DFT results

formula, symmetry, functional, remark, energy difference ΔE with respect to the Pbcm arrangement having 33% dissimilar-atom pairs [meV per atom]
SiSeS, Pccm, rev-vdW-DF2, doubtful: it relaxed to a cell whose proportions differ from the given one's by over 8%, 6.529